ωB97M-V without VV10//ωB97X-D3(BJ) predicts that gaseous GeH2(NH2) (name: amidodihydridogermanium) has a permanent electric dipole moment of 1.22 D.
PBE0-D3(BJ) predicts that gaseous Si(vinyl)(OMe)3 has a total dipole moment of 1.08 D, a HOMO level of -7.96 eV, a calculated E_gap (HOMO-LUMO) of 7.42 eV, a ZPVE of 450.7 kJ/mol, a S°_298 of 478 J/(mol K) and a strongest IR band position (harmonic) of 1146 cm-1.
scalar-relativistic r2SCAN gives an isolated pair of neutral Na and Sn atoms (lowest electronic state found, positive if the Sn end is positive) (remark: the basis may hold a barely bound electron too tightly) a dipole moment at a separation of 0.2 Å of -1.36 D.
ωB97X-D3(BJ) predicts that gaseous WO2(HCOO)Cl has a magnitude of the dipole moment of 4.29 D.